r²SCAN predicts that CsHg [No. 2] has an enthalpy of formation of -0.26 eV atom⁻¹. GGA-PBEsol gives Sr3Ag2Zn2P4 [No. 164] ((10-10) biaxial strain, ε = +2.4%) an atomic volume of 22.3 Å³ per atom. PBEsol+DMFT predicts that V2Re7 [P-3m1] has a theoretical E_gap of 0.00 eV. vdW-DF-cx gives Li3YAs2 [No. 164] (lattice fixed to that of Li3AcAs2) a theoretical E_gap of 0.42 eV. rev-vdW-DF2 gives GaBiS [C2/m] a density of states N(E) averaged over approximately EF ± 0.2 eV of 0.047 states/eV per atom. r²SCAN gives Ta7Co6 μ phase (+2% [0001] uniaxial strain) a mean transverse strain ε_trans of -0.542 %. GGA-PBEsol predicts that Mg3Y3Au2Cu [P-62m] has an enthalpy of formation of -0.54 eV atom⁻¹. DFT-LDA predicts that Ti3Mo [No. 139] (remark: doubtful: it includes the strain energy of another functional's geometry) has an energy per atom referenced to the Immm structure of 112.5 meV per atom. BEEF-vdW gives MoPt2Se4Te2 [No. 8] (remark: doubtful: the average over energy may be far from the value at the Fermi level itself, and can even change the other way) a density of states N(E) averaged over approximately EF ± 0.2 eV of 0.479 states/eV per atom. r²SCAN gives D019 Ti3In [No. 194] a reflectivity R(λ = 589 nm) of 51.99 %, a real refractive index (589 nm) of 2.975, a k (589 nm) of 2.998, a real refractive index (193 nm) of 2.009 and a k (193 nm) of 2.149. SCAN gives LiLuNiSi [No. 216] (lattice fixed to that of LiScNiSi) a magnetization M of 0.00 μB/atom. EAM (force field) predicts that CoNi8 [No. 139] has a K0 of 180 GPa. vdW-DF-cx predicts that Tl2SnF2Cl4 [No. 12] ((001) biaxial strain, ε = +1%) has an effective mass of electrons of 0.86 m0. PBEsol+DMFT gives Fe2PdMn6 [No. 12] ((001) biaxial strain, ε = -0.8%) (remark: not the ground state) a maximum dynamically screened moment of a d shell in the paramagnetic state of 1.683 μ_B, a largest instantaneous d-shell moment m_inst of 2.593 μ_B and a mass enhancement m*/m of 2.469. r²SCAN gives Mo3Mn5 [No. 123] (remark: doubtful) a magnetization M of 1.43 μB/atom. B3LYP gives Ag2ZnSiSSe3 [No. 8] a theoretical minimum direct band gap of 2.234 eV.